Calculated properties

## 4H-polytype SiC, (0001) surface with bilayer steps, remaining dangling bonds terminated by H, reaction F* + H* → HF(g) (recombinative desorption) at an atom of a step's edge and the lower terrace's nearest (C-F and Si-H), cell cross-section 2.62 nm² parallel to the surface
r²SCAN+rVV10 results
d(F–H) at the TS (bond formed): 1.21 Å
R(Si-H) in the transition-state geometry, bond broken: 1.72 Å
R(C-F) in the transition-state geometry, bond broken: 2.16 Å
lower-bound estimate of the transition structure's imaginary frequency: 1546 cm^-1